Simulation summary

Task: estimate the transition-state theory on HSE06-D3(BJ)//r2SCAN+rVV10 result for the reaction O-MoCl4* + SiH4 → O-MoHCl3* + SiH3Cl (ligand swap with a co-reactant; following O-H* + MoCl5 → O-MoCl4* + HCl; the grafted Mo is bonded to one O of the surface) on α-cristobalite SiO2(101) with 4.9 single silanols per nm² (1.63 nm² cell) (remark: not checked against measurements).
Answer: log10 of the gas-surface reaction rate in s⁻¹ per free site at a reactant gas pressure of 1 Torr and 100 °C -4.1, log10 of the gas-surface reaction rate in s⁻¹ per free site at a reactant gas pressure of 1 Torr and 200 °C -2.8, log10 of the gas-surface reaction rate in s⁻¹ per free site at a reactant gas pressure of 1 Torr and 300 °C -1.9, log10 of the gas-surface reaction rate in s⁻¹ per free site at a reactant gas pressure of 1 Torr and 400 °C -1.2 and log10(k/s⁻¹) from the adsorbed state at 100 °C 4.0

Q: What does transition-state theory on r2SCAN+rVV10 give for the reaction SiHCl3(g) → SiHCl2* + Cl* (dissociative adsorption) at two top atoms that surface each other across a trough (bare Si and bare Si) on H-terminated Si(110) except at the reaction site (1.25 nm² supercell) (remark: this method missed its lab check on barriers)?
A: The log10 of the gas-surface reaction rate in s⁻¹ per free site at a reactant gas pressure of 1 Torr and 400 °C is 0.2, the log10 of the gas-surface reaction rate in s⁻¹ per free site at a reactant gas pressure of 1 Torr and 600 °C is 0.6, the log10 of the gas-surface reaction rate in s⁻¹ per free site at a reactant gas pressure of 1 Torr and 800 °C is 0.8, the log10 of the gas-surface reaction rate in s⁻¹ per free site at a reactant gas pressure of 1 Torr and 1000 °C is 1.0, the log10(k/s⁻¹) from the adsorbed state at 400 °C is 9.2 and the log10(k/s⁻¹) from the adsorbed state at 600 °C is 9.9.

Q: What does transition-state theory on HSE06-D3(BJ)//r2SCAN+rVV10 with a ωB97M-V cluster correction give for the reaction Si2H6(g) → SiH3* + SiH3* (dissociative adsorption; SiH3 goes to the Ge atom and SiH3 to the Si atom) at the two atoms of one dimer (bare Ge and bare Si) on otherwise H-covered Ge(001)-2×1 (2.56 nm² cell) (remark: r2SCAN+rVV10 missed its lab check on barriers)?
A: The log10 of the gas-surface reaction rate in s⁻¹ per free site at a reactant gas pressure of 1 Torr and 300 °C is -1.4, the log10 of the gas-surface reaction rate in s⁻¹ per free site at a reactant gas pressure of 1 Torr and 400 °C is -0.9, the log10 of the gas-surface reaction rate in s⁻¹ per free site at a reactant gas pressure of 1 Torr and 500 °C is -0.5, the log10(k/s⁻¹) from the adsorbed state at 300 °C is 4.0, the log10(k/s⁻¹) from the adsorbed state at 400 °C is 5.2 and the log10(k/s⁻¹) from the adsorbed state at 500 °C is 6.1.

Q: What does transition-state theory on ωB97M-V//r2SCAN+rVV10 give for the etch step (*N)2(*NH)Si(NH2) + HI(g) → (*N)2(*NH)SiI + NH3(g) (HI replacing NH2) on β-Si3N4(0001) with 6.0 NH2 and 6.0 NH per nm² (1.50 nm² cell) (remark: r2SCAN+rVV10 missed its lab check on barriers; a higher saddle may lie on the way; the saddle covers only a later part of the step; the saddle may be that of another motion)?
A: The log10 of the rate of passing over the activation barrier in s⁻¹ per available site, gas reactant at 1 Torr, 25 °C is -12.3, the log10 of the rate of passing over the activation barrier in s⁻¹ per available site, gas reactant at 1 Torr, 250 °C is -5.7, the log10 of the rate of passing over the activation barrier in s⁻¹ per available site, gas reactant at 1 Torr, 600 °C is -2.1, the log10 of the rate constant of crossing the barrier in s⁻¹ from the start of the path, 25 °C is -18.5, the log10 of the rate constant of crossing the barrier in s⁻¹ from the start of the path, 250 °C is -4.6 and the log10 of the rate constant of crossing the barrier in s⁻¹ from the start of the path, 600 °C is 2.9.

Q: What does transition-state theory on HSE06-D3(BJ)//r2SCAN+rVV10 with a ωB97M-V cluster correction give for the reaction SiHCl3(g) → SiHCl2* + Cl* (dissociative adsorption) at two bonded surface atoms (bare Ge and bare Ge) on otherwise H-covered Ge(110) (1.36 nm² cell) (remark: r2SCAN+rVV10 missed its lab check on barriers)?
A: The log10 of the gas-surface reaction rate in s⁻¹ per free site at a reactant gas pressure of 1 Torr and 300 °C is -0.4, the log10 of the gas-surface reaction rate in s⁻¹ per free site at a reactant gas pressure of 1 Torr and 400 °C is -0.2, the log10 of the gas-surface reaction rate in s⁻¹ per free site at a reactant gas pressure of 1 Torr and 500 °C is 0.0, the log10(k/s⁻¹) from the adsorbed state at 300 °C is 6.9, the log10(k/s⁻¹) from the adsorbed state at 400 °C is 7.6 and the log10(k/s⁻¹) from the adsorbed state at 500 °C is 8.1.

Q: What does transition-state theory on HSE06-D3(BJ)//r2SCAN+rVV10 give for the reaction SiH2Cl2(g) → SiH2Cl* + Cl* (dissociative adsorption) at the two atoms of one dimer (bare Si and bare Si) on Si(001)-(2×1) with spectator H adatoms and a single C atom buried directly below the reaction site (2.36 nm² supercell) (remark: r2SCAN+rVV10 missed its lab check on barriers)?
A: The log10 of the gas-surface reaction rate in s⁻¹ per free site at a reactant gas pressure of 1 Torr and 600 °C is 4.3, the log10 of the gas-surface reaction rate in s⁻¹ per free site at a reactant gas pressure of 1 Torr and 800 °C is 3.8 and the log10 of the gas-surface reaction rate in s⁻¹ per free site at a reactant gas pressure of 1 Torr and 1000 °C is 3.5.

Task: estimate the transition-state theory on r2SCAN+rVV10 result for the reaction N-AlCl2* + H → N-AlCl* + HCl (ligand's removal by a hydrogen atom; following N-H* + AlCl3 → N-AlCl2* + HCl; the grafted Al is bonded to one N and two NH2 of the surface) on AlN(10-10), with one NH2 on each top Al and one H on each top N (0.93 nm² cell) (remark: not checked against measurements; the products lie above the transition state).
Answer: log10 of the gas-surface reaction rate in s⁻¹ per free site at a reactant gas pressure of 1 Torr and 100 °C -5.5, log10 of the gas-surface reaction rate in s⁻¹ per free site at a reactant gas pressure of 1 Torr and 200 °C -3.2, log10 of the gas-surface reaction rate in s⁻¹ per free site at a reactant gas pressure of 1 Torr and 300 °C -1.7, log10 of the gas-surface reaction rate in s⁻¹ per free site at a reactant gas pressure of 1 Torr and 400 °C -0.7 and log10(k/s⁻¹) from the adsorbed state at 100 °C 0.1